Mn4OF6 [P42/nmc] by r²SCAN+U shifted to the HSE06 gap -> real part of the refractive index at 589 nm with the electric field perpendicular to c 1.64, refractive index at 589 nm for light polarized along c 1.63
RbLiSi2O5 [P21] by r²SCAN shifted to the HSE06 gap -> refractive index at 589 nm nearly normal to the ab plane 1.56, n (E ∥ b, λ = 589 nm) 1.56, refractive index at 589 nm for light polarized at 6° to a 1.57
TlMnBrCl2 [P4/mmm] by r²SCAN+U+rVV10 shifted to the HSE06 gap -> real part of the refractive index at 589 nm with the electric field perpendicular to c 2.09, refractive index at 589 nm for light polarized along c 2.06
C32H26N2O12 [P-1] by r²SCAN+rVV10 shifted to the HSE06 gap -> refractive index at 589 nm for light polarized at 39° to a 1.16, refractive index at 589 nm for light polarized at 52° to a 2.02, refractive index at 589 nm at 47° to the c axis 2.17
CaFe3F9 [P21/m] by r²SCAN+U shifted to the HSE06 gap -> n (E ∥ b, λ = 589 nm) 1.56, refractive index at 589 nm at 31° to the c axis 1.56, refractive index at 589 nm for light polarized at 35° to a 1.62
MnAu2I4 [I-42m] by r²SCAN+U+rVV10 shifted to the HSE06 gap -> real part of the refractive index at 589 nm with the electric field perpendicular to c 2.61, refractive index at 589 nm for light polarized along c 2.51
SrCu(HF2)F4 [P-1] by r²SCAN shifted to the HSE06 gap -> refractive index at 589 nm for light polarized at 48° to a 1.41, refractive index at 589 nm at 21° to the c axis 1.67, n(589 nm) at 25° from the b axis 1.69
CaScO(AsO4) [C2/c] by r²SCAN shifted to the HSE06 gap -> 589 nm index of refraction with vibration direction approximately normal to (100) 1.77, n (E ∥ b, λ = 589 nm) 1.84, refractive index at 589 nm at 4° to the c axis 1.90